Computed values

| Crystal | Symmetry | System | Method | Remark | Result |
|---|---|---|---|---|---|
| rubidium iron oxide (Rb3FeO4) | I4/mmm | - | MACE-MPA-0 (machine-learned potential) | - | volume 20.5 Å³ per atom |
| Co3PtPd intermetallic | R3m | ferromagnetic configuration | GGA-PBEsol | - | density of states within about 0.4 eV of the Fermi level 1.052 states/eV per atom; spin polarisation near the Fermi level -64.11 %; largest spin moment on one atom 1.896 μB |
| Pb2Cr3As2O2 | I-4m2 | (001) in-plane biaxial strain of -3% | TM | - | net moment 0.38 μB per atom |
| TaNbCo5Ni intermetallic | P4/mmm | - | PET-OMat-S (machine-learned potential) | - | bulk modulus 210 GPa |
| strontium gold oxide (SrAuO2) | C2/m | - | HSE | - | mean electron mass 0.54 electron masses |
| CuAl3As2Te2 | P-4m2 | - | GGA-PBEsol | - | bulk modulus 65 GPa |
| Sc2Cu2Ga intermetallic | P4/mbm | - | PET-MAD-S 1.6 (machine-learned potential) | - | energy of formation -0.42 eV per atom |
| palladium selenide (Pd3Se2) | R32 | - | HSEsol | without LO-TO splitting | top optical phonon 231 cm⁻¹ |
| Al2PSb | I-42d | under uniaxial strain of -1.6% in the [100] direction | GGA-PBEsol | - | computed smallest direct gap 1.156 eV |
| Ba2HfSTe2Se | Immm | - | PET-MAD-S 1.6 (machine-learned potential) | without LO-TO splitting | top optical phonon 285 cm⁻¹ |
| LiFeHfTiO6 | R3 | - | r²SCAN | - | net moment 0.50 μB per atom |
| BaIrPb | P4/nmm | - | PET-OMat-S (machine-learned potential) | doubtful: it relaxed to a cell whose proportions differ from the given one's by over 8% | volume 30.7 Å³ per atom |
| RhCo7 intermetallic | Fm-3m | - | PBEsol+SOC | - | density of states within about 0.2 eV of the Fermi level 1.272 states/eV per atom; largest spin moment on one atom 1.781 μB; largest orbital moment on one atom, in size 0.078 μB |
| In7NAs6 | R3m | (0001) in-plane biaxial strain of +0.8% | HSE | - | computed band gap 0.00 eV |
| Co3Ag2Cu2 intermetallic | C2/m | - | EAM (force field) | - | volume 13.4 Å³ per atom |
| zirconium tin sulfide (Zr2SnS6) | P-3m1 | (0001) in-plane biaxial strain of -2.4% | HSE06+D3 | - | volume 22.4 Å³ per atom |
| GeSeTe | - | two-dimensional (2D) nanosheet, -1% equibiaxial in-plane strain | vdW-DF-cx | - | density of states within about 0.2 eV of the Fermi level 0.708 states/eV per atom; energy relative to the unstrained cell 1.954 meV/atom; mean in-plane stress, positive in tension -0.663 N/m |
| Hf2MoIn intermetallic | P4/mmm | - | r²SCAN | - | computed band gap 0.00 eV |
| ScPt2Ga | Cmcm | - | r²SCAN | - | density of states within about 0.2 eV of the Fermi level 0.429 states/eV per atom |
| ScInPo2 | P-3m1 | - | GGA-PBEsol | - | volume 31.9 Å³ per atom |
| NbVRu4Zn2 | P4/mmm | - | r²SCAN | - | density of states within about 0.2 eV of the Fermi level 0.572 states/eV per atom |
| cadmium calcium oxide (Cd3CaO4) | Cmmm | +1% biaxial strain in (001), no Poisson relaxation | HSE | - | computed band gap 1.51 eV |
| yttrium aluminum oxide (YAl3O6) | R-3 | - | GGA-PBEsol | - | energy of formation -3.11 eV per atom |
| Be8CoIrAl2 intermetallic | P-4m2 | under uniaxial strain of -0.5% in the [100] direction | HSE | doubtful: the k-points may have missed a band edge, or a crossing of bands | computed band gap 0.72 eV |